- Hf2Rh3 (C2/m): r²SCAN Hf 5d PDOS at EF (states/eV/Hf atom) 0.30, Rh 4d PDOS at EF (states/eV/Rh atom) 0.28
- ZrZn4 (Imma): r²SCAN Zr 4d PDOS at EF (states/eV/Zr atom) 1.20, Zn 3d PDOS at EF (states/eV/Zn atom) 0.013
- MgRhZn2 (P4/mmm): r²SCAN Rh 4d PDOS at EF (states/eV/Rh atom) 0.68, Zn 3d PDOS at EF (states/eV/Zn atom) 0.016
- Ti5In2Al (I4/mmm): r²SCAN Ti 3d PDOS at EF (states/eV/Ti atom) 1.05, In 5s PDOS at EF (states/eV/In atom) 0.038, In 5p PDOS at EF (states/eV/In atom) 0.30, Al 3p PDOS at EF (states/eV/Al atom) 0.20
- Pd3Se (Immm): r²SCAN Pd 4d PDOS at EF (states/eV/Pd atom) 0.65, Se 4p PDOS at EF (states/eV/Se atom) 0.68
- Zr2NiPt (Amm2): r²SCAN Zr 4d PDOS at EF (states/eV/Zr atom) 0.56, Ni 3d PDOS at EF (states/eV/Ni atom) 0.21, Pt 5d PDOS at EF (states/eV/Pt atom) 0.099
- Ba3Ga2Si4 (C2/m): r²SCAN Ba 5d PDOS at EF (states/eV/Ba atom) 0.58, Ga 4s PDOS at EF (states/eV/Ga atom) 0.022, Ga 4p PDOS at EF (states/eV/Ga atom) 0.27, Si 3p PDOS at EF (states/eV/Si atom) 0.17
- TaNb2MoCo2 (Fmm2): r²SCAN Ta 5d PDOS at EF (states/eV/Ta atom) 0.67, Nb 4d PDOS at EF (states/eV/Nb atom) 0.81, Mo 4d PDOS at EF (states/eV/Mo atom) 0.90, Co 3d PDOS at EF (states/eV/Co atom) 0.53
- HfTi2NiPd3As4 (Pm): r²SCAN Hf 5d PDOS at EF (states/eV/Hf atom) 0.14, Ti 3d PDOS at EF (states/eV/Ti atom) 0.32, Ni 3d PDOS at EF (states/eV/Ni atom) 0.16, Pd 4d PDOS at EF (states/eV/Pd atom) 0.065, As 4s PDOS at EF (states/eV/As atom) 0.003, As 4p PDOS at EF (states/eV/As atom) 0.064
- Zr4SiC2Sb (P-6m2): r²SCAN Zr 4d PDOS at EF (states/eV/Zr atom) 0.60, Si 3p PDOS at EF (states/eV/Si atom) 0.32, C 2p PDOS at EF (states/eV/C atom) 0.084, Sb 5s PDOS at EF (states/eV/Sb atom) 0.025, Sb 5p PDOS at EF (states/eV/Sb atom) 0.64
- Ca6MgIn5 (Cmmm): r²SCAN Ca 3d PDOS at EF (states/eV/Ca atom) 0.35, In 5s PDOS at EF (states/eV/In atom) 0.042, In 5p PDOS at EF (states/eV/In atom) 0.55
- Ba3Cu4Si4 (C2/m): r²SCAN Ba 5d PDOS at EF (states/eV/Ba atom) 0.57, Cu 3d PDOS at EF (states/eV/Cu atom) 0.16, Si 3p PDOS at EF (states/eV/Si atom) 0.77
- Ti5AlGe3 (P63/mcm): r²SCAN Ti 3d PDOS at EF (states/eV/Ti atom) 0.99, Ge 4s PDOS at EF (states/eV/Ge atom) 0.011, Ge 4p PDOS at EF (states/eV/Ge atom) 0.12, Al 3p PDOS at EF (states/eV/Al atom) 0.35
- Ag12TeO7 (R-3): r²SCAN Ag 4d PDOS at EF (states/eV/Ag atom) 0.078, Te 5s PDOS at EF (states/eV/Te atom) 0.003, Te 5p PDOS at EF (states/eV/Te atom) 0.028, O 2p PDOS at EF (states/eV/O atom) 0.19
- La2Pt6Sb (C2/m): r²SCAN La 5d PDOS at EF (states/eV/La atom) 0.30, La 4f PDOS at EF (states/eV/La atom) 0.042, Pt 5d PDOS at EF (states/eV/Pt atom) 0.28, Sb 5s PDOS at EF (states/eV/Sb atom) 0.055, Sb 5p PDOS at EF (states/eV/Sb atom) 0.39
- DyPtAl (Pnma): r²SCAN Dy 5d PDOS at EF (states/eV/Dy atom) 0.56, Pt 5d PDOS at EF (states/eV/Pt atom) 0.15, Al 3p PDOS at EF (states/eV/Al atom) 0.41
- Cu3MgTe4 (P-43m): r²SCAN Cu 3d PDOS at EF (states/eV/Cu atom) 0.35, Te 5s PDOS at EF (states/eV/Te atom) 0.009, Te 5p PDOS at EF (states/eV/Te atom) 0.86
- Ba6Au2N (P21/c): r²SCAN Ba 5d PDOS at EF (states/eV/Ba atom) 0.78, Au 5d PDOS at EF (states/eV/Au atom) 0.040, N 2p PDOS at EF (states/eV/N atom) 0.15
- Ca2Ag12Al5 (R-3m): r²SCAN Ca 3d PDOS at EF (states/eV/Ca atom) 0.37, Ag 4d PDOS at EF (states/eV/Ag atom) 0.037, Al 3p PDOS at EF (states/eV/Al atom) 0.31
- EuV2Al20 (Fd-3m): r²SCAN Eu 5d PDOS at EF (states/eV/Eu atom) 0.35, Eu 4f PDOS at EF (states/eV/Eu atom) 0.39, V 3d PDOS at EF (states/eV/V atom) 0.79, Al 3p PDOS at EF (states/eV/Al atom) 0.17
- Sr3Ag4Zn4 (Immm): r²SCAN Sr 4d PDOS at EF (states/eV/Sr atom) 0.70, Ag 4d PDOS at EF (states/eV/Ag atom) 0.034, Zn 3d PDOS at EF (states/eV/Zn atom) 0.005
- Gd3ZnO (Pm-3m): r²SCAN Gd 5d PDOS at EF (states/eV/Gd atom) 0.67, Gd 4f PDOS at EF (states/eV/Gd atom) 0.036, Zn 3d PDOS at EF (states/eV/Zn atom) 0.012, O 2p PDOS at EF (states/eV/O atom) 0.029
- Ca2HfTiP4 (P2/m): r²SCAN Ca 3d PDOS at EF (states/eV/Ca atom) 0.090, Hf 5d PDOS at EF (states/eV/Hf atom) 0.16, Ti 3d PDOS at EF (states/eV/Ti atom) 0.33, P 3p PDOS at EF (states/eV/P atom) 0.12
- La2Ir3PtAl4 (P-4m2): r²SCAN La 5d PDOS at EF (states/eV/La atom) 0.69, La 4f PDOS at EF (states/eV/La atom) 0.091, Ir 5d PDOS at EF (states/eV/Ir atom) 0.40, Pt 5d PDOS at EF (states/eV/Pt atom) 0.11, Al 3p PDOS at EF (states/eV/Al atom) 0.44
- ScHfIrPd (F-43m): r²SCAN Sc 3d PDOS at EF (states/eV/Sc atom) 0.56, Hf 5d PDOS at EF (states/eV/Hf atom) 0.70, Ir 5d PDOS at EF (states/eV/Ir atom) 0.25, Pd 4d PDOS at EF (states/eV/Pd atom) 0.27
- CrFeAl4 (P4/mmm): r²SCAN Cr 3d PDOS at EF (states/eV/Cr atom) 0.20, Fe 3d PDOS at EF (states/eV/Fe atom) 0.059, Al 3p PDOS at EF (states/eV/Al atom) 0.058
- LaPtAl6 (P4/mmm): r²SCAN La 5d PDOS at EF (states/eV/La atom) 0.28, La 4f PDOS at EF (states/eV/La atom) 0.13, Pt 5d PDOS at EF (states/eV/Pt atom) 0.047, Al 3p PDOS at EF (states/eV/Al atom) 0.17
- Rh3CuZn2 (Cmmm): r²SCAN Rh 4d PDOS at EF (states/eV/Rh atom) 1.56, Cu 3d PDOS at EF (states/eV/Cu atom) 0.85, Zn 3d PDOS at EF (states/eV/Zn atom) 0.034
- LaYbS3 (Cmcm): r²SCAN La 5d PDOS at EF (states/eV/La atom) 0.007, La 4f PDOS at EF (states/eV/La atom) 0.005, Yb 5d PDOS at EF (states/eV/Yb atom) 0.006, Yb 4f PDOS at EF (states/eV/Yb atom) 0.59, S 3p PDOS at EF (states/eV/S atom) 0.054
- Ba3Ti2TaO9 (P-3m1): r2SCAN+U Ba 5d PDOS at EF (states/eV/Ba atom) 0.015, Ti 3d PDOS at EF (states/eV/Ti atom) 0.85, Ta 5d PDOS at EF (states/eV/Ta atom) 0.15, O 2p PDOS at EF (states/eV/O atom) 0.021
- Hf2MnAl3 (R-3m): r²SCAN Hf 5d PDOS at EF (states/eV/Hf atom) 1.17, Mn 3d PDOS at EF (states/eV/Mn atom) 0.83, Al 3p PDOS at EF (states/eV/Al atom) 0.16
- Ti6CoN (P-1): r²SCAN Ti 3d PDOS at EF (states/eV/Ti atom) 0.74, Co 3d PDOS at EF (states/eV/Co atom) 0.29, N 2p PDOS at EF (states/eV/N atom) 0.037